Within HSE06, interstitial Li in 4H-SiC (P63mc) (remark: a lower state may be missing; this method missed its lab check) is found to have a most positive thermodynamically stable charge state of 1 e and a lowest stable charge state q of 0.00 e.

Hafnium incorporated on the zirconium sublattice (Hf_Zr) in ZrO2 (#137) was studied in DD-RSH-CAM (remark: the carriers may be the host's own; a charge may not be stable), where its most positive thermodynamically stable charge state equals 2 e.